Calculations on H_i in Ca3Ge4 (P63/m) (optimal growth conditions for forming the defect) with r²SCAN with HSE06 band edges (remark: further charges may be stable) yield a defect formation energy ΔH_D,q (q = +1, E_F = E_V) of 0.63 eV, a defect formation energy ΔH_D,q (q = 0, E_F = E_V) of 1.07 eV and a defect formation energy ΔH_D,q (q = -1, E_F = E_V) of 1.50 eV.